Computed values

1. non-crystalline In-Zn oxide of metal composition In:Zn = 2:1, H atom (of a hydroxyl; nearest O at 0.997 and 1.69 Å; its O has In at 2.08 Å (which has 5 O), In at 2.10 Å (5 O)) at interstitial H (charge +1; as a hydroxyl; nearest metals Zn at 2.5 Å, In at 2.6 Å, In at 2.7 Å, In at 3.1 Å and Zn at 3.1 Å): LAK on r²SCAN geometries (remark: such values missed their lab check, which had only other elements; a learned potential made the glass; includes a lasting rearrangement of the glass) ²H quadrupole coupling C_Q (eQV_zz/h) 0.197 MHz, electric field gradient asymmetry parameter 0.11
2. intermediate complex in the ligand exchange ScBr3 + SiH2Cl2 → ScHBr2 + SiHBrCl2 in the gas phase, total spin 0, having both the existing and the new bonds: ωB97X-D3(BJ) d(Sc–Br) for the bond broken by the reaction 2.65 Å, MBO of the Sc–Br bond that breaks in the reaction 0.54, d(Si–H) for the bond broken by the reaction 1.56 Å, MBO of the Si–H bond that breaks in the reaction 0.65, d(Sc–H) for the bond formed by the reaction 1.99 Å, bond order (Mayer) of the Sc–H bond formed on going from reactants to products 0.26
3. few-layer WS2 (N = 6) with AbA BcB CaC BcB CaC BcB stacking, stacking notation starts at the bottom, capitals mark anions: rev-vdW-DF2 with spin-orbit coupling (remark: not checked against measurements) VBM weight on layer 6 from the bottom 4 %, CBM at 0.53 of Γ→K vs. vacuum (top surface) -4.384 eV, projected weight of the lowest-energy conduction band state on layer 1 from the bottom 17 %, projected weight of the lowest-energy conduction band state on layer 2 from the bottom 24 %, projected weight of the lowest-energy conduction band state on layer 3 from the bottom 20 %, projected weight of the lowest-energy conduction band state on layer 4 from the bottom 24 %
4. reaction AlH3(N(CH3)3)* → AlH2(N(CH3)3)* + H* on Al-terminated D023-ZrAl3(110): harmonic transition-state theory on rev-vdW-DF2 (remark: this method missed its lab check on barriers; only an estimate, as no saddle converged) decadic logarithm of the forward rate coefficient in s⁻¹ at 200 °C 12.0, decadic logarithm of the forward rate coefficient in s⁻¹ at 300 °C 12.1, decadic logarithm of the forward rate coefficient in s⁻¹ at 400 °C 12.2, log10 of the reverse rate constant in s⁻¹ at 300 °C, per site at unit coverages 11.1, log10 of the reactive sticking probability at 300 °C 0.0
5. reaction HI* → H* + I* on Ru(0001) precovered with 1.9 (EtCp) per nm², surface cell area 1.59 nm²: rev-vdW-DF2 I–H distance in the transition state, breaking bond 1.85 Å, magnitude of the TS imaginary frequency with the slab atoms held fixed 578 cm^-1, Q_ads^TS (Bader, net) -0.08 e, zero-point vibrational energy correction to the forward reaction barrier -0.03 eV
6. ferromagnetic Co(0001) slab with one Ta-for-Co substitution 1.9 Å below the surface: rev-vdW-DF2 (remark: this method missed its lab check on pure metals) E_f(Ta_Co) vs. solid Ta and FM bulk Co -0.05 eV, solute segregation energy (zero at the corresponding site 4.0 Å deep, negative where this site is more stable) -0.06 eV
7. gas-phase dissociation TaCl3(OMe) → TaCl3 + OCH3: CCSD(T)//ωB97X-D3(BJ) (remark: not checked against measurements; a ground state's spin is unsure) bond dissociation energy at 0 K 4.52 eV
8. the reaction AlH2Cl* → AlHCl* + H* on Al/Ru-terminated RuAl(110): harmonic transition-state theory on r²SCAN+rVV10//rev-vdW-DF2 (remark: the same calculation in rev-vdW-DF2 missed its lab check on barriers; the slab's lower magnetic state isn't used) decadic logarithm of the forward rate coefficient in s⁻¹ at 200 °C 12.7, decadic logarithm of the forward rate coefficient in s⁻¹ at 300 °C 12.8, decadic logarithm of the forward rate coefficient in s⁻¹ at 400 °C 12.8, log10 of the reactive sticking probability at 300 °C 0.0
9. reaction MoO(OH)Cl2* + H* → MoOCl2* + H2O* on Mo/Si-terminated tetragonal MoSi2(110): optB88-vdW//rev-vdW-DF2 (remark: this method puts whole depositions too far uphill) reaction energy E_rxn, non-interacting separate adsorbates 0.42 eV
10. ferroelectric orthorhombic HfO2, complex of a magnesium substitutional on hafnium and an oxygen-site vacancy, charge -1, spin 1/2, on the O site with 3 Hf at a mean 2.10 Å, about C1 symmetry, nucleus: O with 4 Hf at 2.06 to 2.25 Å, 5.46 Å from the atom with the most spin: r²SCAN on HSE06 geometries (remark: the electron may be partly the host's own) ¹⁷O quadrupolar coupling constant CQ -1.18 MHz, net unpaired spin inside the atomic Voronoi polyhedron 0.012 electrons
11. P-doped 2H-MoTe2 (P63/mmc) with 1.56% of Te sites substituted (4.1×10²⁰ cm⁻³), layered bulk, neutral dopants in a periodic supercell, undoped r2SCAN+rVV10 lattice parameters, without SOC: LAK on r²SCAN+rVV10 geometries (remark: not checked against measurements; the valence band edge is ill-defined) calculated average position of the spin-minority impurity-derived gap band with respect to the valence band top 0.29 eV, calculated lowest energy of the in-gap impurity band in the minority-spin channel with respect to the valence band edge 0.26 eV, calculated minority-spin in-gap impurity band maximum above the valence band edge 0.31 eV, occupied fraction of the minority-spin impurity band in the gap 0.0 %, percentage phosphorus character of the dopant-induced in-gap band in the minority spin channel 15 %, percentage of the dopant-induced minority-spin band in the gap residing on the atoms next to phosphorus 20 %
12. clean α-Al2O3(1-102) surface, surface O atom (bonded to 3 Al, and to C of the adsorbate; 0.2 Å above the adsorbate-free surface's top heavy atom) beside intact adsorbed acetic acid, 0.82 nm⁻² coverage: PBEsol ΔSCF on r²SCAN+rVV10 geometries (remark: at best metastable, as a reacted form is lower) binding energy Eb of the oxygen 1s level with respect to the vacuum level of the surface without adsorbates (calibrated to one measured line) 537.41 eV, O 1s core-level shift with respect to the substrate line 1.29 eV